Calculated properties

Formula	Case	Functional	Remark	Result
O interstitial near the amorphous Al<sub>2</sub>O<sub>3</sub>/amorphous In<sub>3</sub>GaZn<sub>2</sub>O<sub>8</sub> interface	d = 6.2 Å from interface 2 (a-In<sub>3</sub>GaZn<sub>2</sub>O<sub>8</sub> side), In_1O_2 neighbour shell at q = +2, In_2Zn_1 at q = -2	DFT-r2SCAN	one site in one model; the glass itself may hold the carrier; not converged with the cell's size; the same calculation in HSE06 missed its lab check	thermodynamic charge-state transition energy (+2/0) measured from the valence band top of amorphous In<sub>3</sub>GaZn<sub>2</sub>O<sub>8</sub> 0.13 eV
O interstitial near the amorphous HfO<sub>2</sub>/amorphous In<sub>3</sub>GaZn<sub>2</sub>O<sub>8</sub> interface	distance to interface 1 = 5.1 Å, in a-HfO<sub>2</sub>, local coordination 2 Hf + 1 O at q = 0, 3 Hf at q = -2	TASK	one site in one model; a metastable level in HSE06; includes a wider rearrangement of the stack; the same calculation in HSE06 missed its lab check	thermodynamic charge-state transition energy (0/-1) measured from the valence band top of amorphous In<sub>3</sub>GaZn<sub>2</sub>O<sub>8</sub> 0.23 eV; thermodynamic charge-state transition energy (-1/-2) measured from the valence band top of amorphous In<sub>3</sub>GaZn<sub>2</sub>O<sub>8</sub> 0.27 eV